When Ti3MoCN in Amm2 is calculated with HSE06, the computed E_gap is 0.00 eV.
When Hf3B2N in P-3m1 (-2.4% strain applied along the [0001] axis) is calculated with AM05, the computed E_gap is 0.00 eV.
When EuMg2La in Fm-3m is calculated with HSE06, the computed E_gap is 0.00 eV.
We ran HSE06 on ordered FeS0.25Te0.75 in P4mm (biaxial ε∥ = +4.5%, (001) plane) and found that its computed E_gap is 0.00 eV.